Calculated properties

| Compound | System | Theory | Remark | Result |
|---|---|---|---|---|
| silyl-transfer reaction GaF3 + SiH4 → Ga(SiH3)F2 + HF in the gas phase | - | CCSD(T)//ωB97X-D3(BJ) | not checked against measurements; its basis overbinds saddles with such heavy atoms, so the barrier is probably too low | activation enthalpy at 298 K (from separated reactants, singlet path) 118.6 kJ/mol |
| the gas-phase protolysis Rh(cod)Cp + HCl → Rh(cod)Cl + CpH | cod: 1,5-cyclooctadiene | PW6B95-D3(BJ)//ωB97X-D3(BJ) | the same calculation in ωB97M-V missed its lab check on activation energies | activation enthalpy at 298 K (from separated reactants, singlet path) 75.5 kJ/mol |
| the gas-phase abstraction ZrF4 + H → ZrF3 + HF | - | CCSD(T)//ωB97X-D3(BJ) | the same calculation in ωB97M-V missed its lab check on activation energies; its basis overbinds saddles with such heavy atoms, so the barrier is probably too low | activation enthalpy at 298 K (from separated reactants, doublet path) 95.4 kJ/mol |
| gas-phase reaction Lu(NEtMe)3 → LuH(NEtMe)2 + MeN=CHMe | - | ωB97M(2)//PBE0-D3(BJ) | not checked against measurements; the saddle lies below the separated products | activation enthalpy at 298 K (one step) 83.7 kJ/mol |
| the gas-phase reaction Si(OEt)4 + H2S → Si(OEt)3(SH) + EtOH | - | PBE0-D3(BJ) | not checked against measurements; the barrier from the reactants' complex may be much higher | activation enthalpy at 298 K (one step, from separated reactants) 108.7 kJ/mol; activation entropy at 298 K and 1 bar (one step, from separated reactants) -168 J/(mol K) |
| gas-phase abstraction Ir(EtCp)(chd) + CH3 → Ir(cyclo[C(CHCH3)CHCHCHCH])(chd) + CH4 | chd: 1,3-cyclohexadiene | PBE0-D3(BJ)//ωB97X-D3(BJ) | the same calculation in ωB97M-V missed its lab check on activation energies | activation enthalpy at 298 K (from separated reactants, doublet path) 22.6 kJ/mol |
| the gas-phase protolysis NbBr5 + HCOOH → Nb(HCOO)Br4 + HBr | - | PBE0-D3(BJ)//ωB97X-D3(BJ) | the same calculation in ωB97M-V missed its lab check on activation energies | activation enthalpy at 298 K (from separated reactants, singlet path) 10.5 kJ/mol |
| gas-phase reaction Sn(iPr-amd)2 + H2O → Sn(OH)(iPr-amd) + HiPr-amd | iPr-amd: N,N'-diisopropylacetamidinato | ωB97M(2)//ωB97M-V | not checked against measurements; the saddle lies below the separated products; the reactants first form a complex; the barrier from the reactants' complex may be much higher | activation enthalpy at 298 K (one step, from separated reactants) -1.5 kJ/mol |
| CH3OH oxidative addition at the rhodium center of Rh(acac)(CO) yielding RhH(CH3O)(acac)(CO) in the gas phase | acac: acetylacetonate | ωB97M-V//ωB97X-D3(BJ) | this method missed its lab check on activation energies | activation enthalpy at 298 K (from separated reactants, singlet path) 14.0 kJ/mol |
| gas-phase protolysis Ru(EtCp)2 + N2H4 → Ru(NH2NH)(EtCp) + EtCpH | EtCpH: 1-ethylcyclopentadiene | ωB97M-V//ωB97X-D3(BJ) | this method missed its lab check on activation energies; the saddle lies below the separated products; part of the path wasn't followed, so the barrier may be higher | activation enthalpy at 298 K (from separated reactants, singlet path) 199.9 kJ/mol |
| gas-phase reaction Ge(hfac)2 + H2O → Ge(OH)(hfac) + Hhfac | hfac: hexafluoroacetylacetonato | r²SCAN-D4//PBE0-D3(BJ) | not checked against measurements; the saddle lies below the separated products; the reactants first form a complex; the barrier from the reactants' complex may be much higher | activation enthalpy at 298 K (one step, from separated reactants) -17.3 kJ/mol |
| the gas-phase reaction Zr(NHMe)4 → ZrH(NHMe)3 + HN=CH2 | - | CCSD(T)//ωB97M-V | not checked against measurements; the saddle lies below the separated products | activation enthalpy at 298 K (one step) 165.1 kJ/mol |
| vapor-phase ligand metathesis of SiH2Cl2 with Al(CH3)3 giving SiH2ClCH3 and Al(CH3)2Cl | - | PBE0-D3(BJ)//ωB97X-D3(BJ) | not checked against measurements | activation enthalpy at 298 K (from separated reactants, singlet path) 46.8 kJ/mol |
| CH3OH oxidative addition at the iridium center of Ir(acac)(CO) yielding IrH(CH3O)(acac)(CO) in the gas phase | acac: acetylacetonate | PW6B95-D3(BJ)//ωB97X-D3(BJ) | the same calculation in ωB97M-V missed its lab check on activation energies | activation enthalpy at 298 K (from separated reactants, singlet path) -45.9 kJ/mol |
| gas-phase reaction PdCp(allyl) + NH3 → PdCp(NH2) + propene | - | CCSD(T)//PBE0-D3(BJ) | not checked against measurements; the saddle lies below the separated products; the barrier from the reactants' complex may be much higher | activation enthalpy at 298 K (one step, from separated reactants) 109.5 kJ/mol |
| the gas-phase reaction PbEt2 → PbHEt + C2H4 | - | ωB97M(2)//PBE0-D3(BJ) | not checked against measurements; the saddle lies below the separated products | activation enthalpy at 298 K (one step) 99.1 kJ/mol |